Computed values

Within r2SCAN, a Ga atom (bonded to 4 O; 3.29 Å from the defect) at an O vacancy (charge 0; the missing O was bonded to 2 In, 1 Ga and 1 Zn; nearest metals In at 1.8 Å, Zn at 1.9 Å, Ga at 2.2 Å, In at 2.7 Å and Zn at 3.2 Å) in glassy InGaZnO$_{4}$ (remark: such values missed their lab check; a learned potential made the glass) is found to have a ⁷¹Ga quadrupole coupling constant (C_Q) of 21.0 MHz and an EFG asymmetry parameter η of 0.26.